According to DFT-r2SCAN, Ba4YAsO8 [Cmmm] has a hole effective mass (harmonic mean over directions) of 2.543 m0.
According to DFT-HSE06, ordered MoOI0.5Cl3.5 [P1] (remark: doubtful) has a hole effective mass (harmonic mean over directions) of 2.848 m0.
According to DFT (LDA), TeAsCl [P3m1] has a hole effective mass (harmonic mean over directions) of 0.909 m0.
According to HSE12s, C10H24Cu2N4O8 [P-1] (external pressure of 2 GPa) (remark: not the ground state) has a hole effective mass (harmonic mean over directions) of 2.038 m0 and a maximum atom-resolved spin moment of 0.788 μ_B.
At the DFT-r2SCAN level, MgMnMo2O8 [P2] shows a hole effective mass (harmonic mean over directions) of 1.371 m0 and a maximum atom-resolved spin moment of 4.356 μ_B.
At the DFT-r2SCAN level, Ag2ZnF4 [I4/mmm] shows a hole effective mass (harmonic mean over directions) of 2.226 m0.
According to DFT (LDA), HP3-SiS2 (external pressure of 1.5 GPa) has a hole effective mass (harmonic mean over directions) of 1.012 m0.
According to rVV10, C14H16N2Se6 [P-1] (external pressure of 4 GPa) (remark: doubtful) has a hole effective mass (harmonic mean over directions) of 1.984 m0.
At the r2SCAN+rVV10+SOC level, ScInS2 [P63/mmc] (+1% biaxial strain in the (10-10) plane, other dimensions held) shows a hole effective mass (harmonic mean over directions) of 0.298 m0, an elastic strain energy of 1.840 meV per atom and a mean biaxial stress (tension positive) of 1.301 GPa.
At the DFT-r2SCAN level, Mg5HgS4Se2 [P3m1] (ε_biax = -1.5% in the (11-20) plane) shows a hole effective mass (harmonic mean over directions) of 0.537 m0, a median optical transition energy of 6.836 eV, an elastic strain energy of 2.622 meV per atom and a mean biaxial stress (tension positive) of -1.098 GPa.
According to DFT-r2SCAN, ordered Ga0.75Al0.125In0.125As0.875Sb0.125 [Cm] (-1% strain applied along the [001] axis) has a hole effective mass (harmonic mean over directions) of 0.148 m0, an elastic strain energy of 0.908 meV per atom and a σ (uniaxial, tension positive) of -1.125 GPa.
According to SCAN, Ga2Si2O7 [C2/m] has a hole effective mass (harmonic mean over directions) of 1.627 m0.
At the DFT-PBEsol level, Al7P4Sb3 [R3] ((11-20) in-plane biaxial strain of -3%, no out-of-plane cell relaxation) shows a hole effective mass (harmonic mean over directions) of 0.334 m0, an elastic strain energy of 24.23 meV per atom and a mean biaxial stress (tension positive) of -5.695 GPa.
At the DFT-r2SCAN level, ordered Si0.5Ge0.5O2 [I-4] (sheared by +3.6% between the [100] and [001] axes) (remark: doubtful: two programs disagree under PBEsol) shows a hole effective mass (harmonic mean over directions) of 4.368 m0.
At the DFT-r2SCAN level, Pb5STe4 [R-3m] (+1.5% biaxial strain in the (11-20) plane) shows a hole effective mass (harmonic mean over directions) of 0.149 m0, an elastic strain energy of 3.692 meV per atom and a mean biaxial stress (tension positive) of 1.177 GPa.
At the DFT-PBEsol level, Nb2Fe3Sn2 [R3m] shows a hole effective mass (harmonic mean over directions) of 1.080 m0.